Calculations on a Si dangling bond (backed by three Si, a model of the Pb1 centre) with N in place of the Si near the interface of SiO2 on Si(001) (0.7 Å into the Si from interface 2) with HSE06 (remark: one site in one model; one charge is only metastable; this method missed its lab check) yield a transition level above valence band of Si (0/-2) of 1.72 eV.